PBEsol gives TiMo$_2$SnSe$_8$ (C2/m) (with the lattice vectors of TiMo$_2$SnS$_8$) a DOS within ~0.4 eV of E$_F$ of 0.458 states/eV per atom.
PBEsol gives ReBiO$_4$ (Cmcm) a DOS within ~0.4 eV of E$_F$ of 0.233 states/eV per atom.
PBE+D3(BJ) predicts that V$_2$Ti$_2$S$_7$Se (P3m1) has a DOS within ~0.4 eV of E$_F$ of 0.442 states/eV per atom, a near-E$_F$ spin polarization of 12.99 % and a largest local spin magnetic moment μ$_{spin}$ of 0.655 Bohr magnetons.
LDA gives Ru$_5$Si$_3$ (Pbam) (uniaxial strain ∥ [001]: -1.2%) a DOS within ~0.4 eV of E$_F$ of 0.708 states/eV per atom, an E(ε) − E(0) of 1.913 meV atom⁻¹ and a uniaxial stress (tension positive) of -4.000 GPa.
LDA (VWN) gives Zr3Mn3Bi2 (R32) (spins ferromagnetic) a DOS within ~0.4 eV of E$_F$ of 1.091 states/eV per atom, a near-E$_F$ spin polarization of -13.78 % and a largest local spin magnetic moment μ$_{spin}$ of 2.434 Bohr magnetons.
PBEsol gives Ti$_4$W$_3$IrSi$_8$ (Pm) (uniaxial strain ∥ [010]: +3%) a DOS within ~0.4 eV of E$_F$ of 0.600 states/eV per atom, an E(ε) − E(0) of 6.272 meV atom⁻¹ and a uniaxial stress (tension positive) of 5.219 GPa.
rSCAN gives InBi (P4/nmm) a DOS within ~0.4 eV of E$_F$ of 0.284 states/eV per atom.
rev-vdW-DF2 gives Cd8Se7Te (C2/m) a DOS within ~0.4 eV of E$_F$ of 0.352 states/eV per atom.
rSCAN predicts that WMo2ReS8 (P-6m2) has a DOS within ~0.4 eV of E$_F$ of 0.239 states/eV per atom.
PBE+D3(BJ) gives NbW$_3$S$_8$ (Pmm2) (uniaxial strain ∥ [001]: +2.4%) a DOS within ~0.4 eV of E$_F$ of 0.226 states/eV per atom, an E(ε) − E(0) of 6.679 meV atom⁻¹ and a uniaxial stress (tension positive) of 5.075 GPa.
r²SCAN gives Sr$_2$TiRuO$_6$ (P4/mbm) ((001) in-plane biaxial strain of +2%) a DOS within ~0.4 eV of E$_F$ of 0.181 states/eV per atom, a near-E$_F$ spin polarization of -87.89 % and a largest local spin magnetic moment μ$_{spin}$ of 1.470 Bohr magnetons.
PBE gives CuCoO$_2$ (P4/mmm) (remark: not the ground state; doubtful) a DOS within ~0.4 eV of E$_F$ of 1.124 states/eV per atom and a largest local spin magnetic moment μ$_{spin}$ of 2.256 Bohr magnetons.
rev-vdW-DF2 predicts that Hf$_2$Si$_6$C$_5$Ge$_3$ (P3m1) has a DOS within ~0.4 eV of E$_F$ of 0.236 states/eV per atom.
LDA gives RhMnS$_4$ (P2$_1$/c) (remark: doubtful) a DOS within ~0.4 eV of E$_F$ of 0.181 states/eV per atom.
PBEsol predicts that RuCo2NiSi8 (P2/m) (-1% biaxial strain in the (001) plane) has a DOS within ~0.4 eV of E$_F$ of 0.337 states/eV per atom, an E(ε) − E(0) of 2.262 meV atom⁻¹ and an avg. in-plane stress (+ = tension) of -2.799 GPa.
PBEsol predicts that Hf$_2$VN$_3$ (C2/m) has a DOS within ~0.4 eV of E$_F$ of 0.516 states/eV per atom and a configurational energy (P2/m ordering taken as zero) of -2.723 meV atom⁻¹.
r²SCAN predicts that Ti$_2$V$_4$TaNbSi$_8$ (Amm2) (uniaxial strain ∥ [100]: -2.4%) (remark: doubtful: it relaxed to a cell whose proportions differ from the given one's by over 8%) has a DOS within ~0.4 eV of E$_F$ of 0.592 states/eV per atom, an E(ε) − E(0) of 0.098 meV atom⁻¹ and a uniaxial stress (tension positive) of 0.234 GPa.
LDA gives Sn2Te3S (Cm) (-3% biaxial strain in the (010) plane) a DOS within ~0.4 eV of E$_F$ of 0.479 states/eV per atom.
LDA predicts that Lu$_2$CoRu$_5$B$_4$ (Cmmm) ((010) in-plane biaxial strain of +2%) has a DOS within ~0.4 eV of E$_F$ of 0.682 states/eV per atom.
r2SCAN+rVV10 predicts that Ti$_2$Ru$_2$AsP (P$\bar{6}$) has a DOS within ~0.4 eV of E$_F$ of 0.583 states/eV per atom.
LDA predicts that CsK$_2$ (P6$_3$/mmc) ((0001) in-plane biaxial strain of -3%) has a DOS within ~0.4 eV of E$_F$ of 0.816 states/eV per atom and an avg. in-plane stress (+ = tension) of -0.266 GPa.
PBE gives W$_3$NbO$_8$ (P2/m) a DOS within ~0.4 eV of E$_F$ of 0.364 states/eV per atom.
r²SCAN predicts that Co$_3$Ni$_4$Ge$_4$ (P3m1) has a DOS within ~0.4 eV of E$_F$ of 0.809 states/eV per atom.
PBE predicts that CaAgCoAs$_2$ (I$\bar{4}$m2) ((001) in-plane biaxial strain of -0.5%) has a DOS within ~0.4 eV of E$_F$ of 0.687 states/eV per atom, a largest local spin magnetic moment μ$_{spin}$ of 1.286 Bohr magnetons, an E(ε) − E(0) of 0.194 meV atom⁻¹ and an avg. in-plane stress (+ = tension) of -0.255 GPa.
optB88-vdW gives In2Al4N5As (P3m1) a DOS within ~0.4 eV of E$_F$ of 0.115 states/eV per atom.
PBE gives Fe$_3$PtNi$_8$ (C2/m) a DOS within ~0.4 eV of E$_F$ of 0.874 states/eV per atom, a near-E$_F$ spin polarization of -57.08 % and a largest local spin magnetic moment μ$_{spin}$ of 2.905 Bohr magnetons.
PBE+D3 predicts that Ca3LaPb8 (P-4m2) has a DOS within ~0.4 eV of E$_F$ of 0.584 states/eV per atom.
rev-vdW-DF2 predicts that InAu$_3$O$_2$ (Pmma) (uniaxial strain ∥ [001]: +2.25%) has a DOS within ~0.4 eV of E$_F$ of 0.189 states/eV per atom.
WC gives Co$_2$Ni$_3$Si$_{10}$ (I4/mmm) a DOS within ~0.4 eV of E$_F$ of 0.186 states/eV per atom.
LDA (VWN) gives Au$_7$Ag$_3$Sn$_2$Bi$_3$ (P3m1) a DOS within ~0.4 eV of E$_F$ of 0.359 states/eV per atom.
PBE predicts that MgIr$_6$Ga$_6$ (P6/mmm) (with the lattice vectors of MgCo$_6$Ga$_6$) has a DOS within ~0.4 eV of E$_F$ of 0.586 states/eV per atom.
LDA gives CoCuSb6 (Pmn21) a DOS within ~0.4 eV of E$_F$ of 0.508 states/eV per atom.